Calculated properties

When the band of the antisymmetric C-H stretch of CH3 bonded to C (2 modes per cell) at the reacting site after the step O-MoCl4* + AlEt3 → O-MoEtCl3* + AlEt2Cl (earlier: MoCl5 binds at O-H and loses Cl as HCl) on α-cristobalite SiO2(101) with 4.9 single silanols per nm² (1.6 nm² cell) is calculated with rev-vdW-DF2 (remark: the product may have lower forms), the mean length of the stretching bonds is 1.102 Å.